We ran DFT (PBEsol) on Sr2ZrTiO6 [C2/m] (+1.6% biaxial strain in the (001) plane, other dimensions held) and found that its strain energy per atom is 7.577 meV/atom and its avg. in-plane stress (+ = tension) is 5.771 GPa.

When KNa$_2$Au$_3$P$_2$ [R-3m] (applied [1-100]–[0001] shear of +1.5%) is calculated with DFT (PBEsol), the strain energy per atom is 0.263 meV/atom and the shear component of the stress tensor is 0.248 GPa.

We ran PBEsol+D3(BJ) on delafossite silver gallium oxide [R-3m] (applied [11-20]–[0001] shear of +3%) and found that its strain energy per atom is 0.437 meV/atom and its shear component of the stress tensor is 0.400 GPa.

We ran r²SCAN+D3(BJ)-ATM on CdSnZn$_2$Te$_4$ [I-4] (-0.75% axial strain in the [001] direction) and found that its strain energy per atom is 0.088 meV/atom and its uniaxial tensile stress (negative in compression) is -0.112 GPa.

We ran DFT (PBEsol) on CuAgB$_2$S$_4$ [I-4] (+1.2% biaxial strain parallel to (100)) and found that its strain energy per atom is 1.905 meV/atom and its avg. in-plane stress (+ = tension) is 1.716 GPa.

When n = 3 Ruddlesden–Popper Sr$_4$Ti$_3$O$_{10}$ (-1.6% biaxial strain parallel to (110)) is calculated with DFT (PBEsol), the strain energy per atom is 6.774 meV/atom and the avg. in-plane stress (+ = tension) is -5.600 GPa.

We ran DFT (PBEsol) on rutile-type silica (-2% axial strain in the [100] direction) and found that its strain energy per atom is 3.194 meV/atom and its uniaxial tensile stress (negative in compression) is -6.426 GPa.

We ran DFT (PBEsol) on hexagonal perovskite barium nickelate (-3% axial strain in the [0001] direction) and found that its strain energy per atom is 9.215 meV/atom and its uniaxial tensile stress (negative in compression) is -7.744 GPa.

When K2CdBr2Cl2 [C2/m] (-1.5% biaxial strain in the (001) plane) is calculated with DFT (r2SCAN), the strain energy per atom is 1.093 meV/atom and the avg. in-plane stress (+ = tension) is -0.384 GPa.

We ran PBEsol+D3(BJ) on cubic cadmium telluride (applied [001]–[110] shear of +3.38%) and found that its strain energy per atom is 2.354 meV/atom and its shear component of the stress tensor is 0.683 GPa.

When ordered In$_2$Se$_{2.5}$S$_{0.5}$ [Cm] (+1.2% axial strain in the [010] direction) is calculated with PET-OMat-S+D3(BJ) (machine-learned potential), the strain energy per atom is 0.881 meV/atom and the uniaxial tensile stress (negative in compression) is 0.947 GPa.

We ran DFT-LDA on GaS [R3m] (-1.5% biaxial strain in the (0001) plane) and found that its strain energy per atom is 4.828 meV/atom and its avg. in-plane stress (+ = tension) is -2.349 GPa.